| compound | symmetry | case | method | remark | ∫(ρ↑ − ρ↓) dV over the atom's Voronoi cell [electrons] |
|---|---|---|---|---|---|
| 4H-silicon carbide | #186 | O-on-C substitution neighboring a P-on-Si substitution, 4H polytype, charge +2, spin 1/2, on the hexagonal site of C and the quasi-cubic site of Si, about Cs symmetry, nucleus: C with 4 Si at 1.87 to 1.90 Å, 4.57 Å from the atom with the most spin, mean of 2 alike | r²SCAN on HSE06 geometries | - | 0.018 |
| β-silicon nitride | - | O-on-N substitution neighboring a vacancy on the N sublattice, charge +1, spin 1/2, on the N site with 3 Si at a mean 1.73 Å and the N site with 3 Si at a mean 1.74 Å, about Cs symmetry, nucleus: Si with 3 N at 1.71 Å, 2.51 Å from the atom with the most spin | PBEsol on HSE06 geometries | this charge is never the stable one | 0.204 |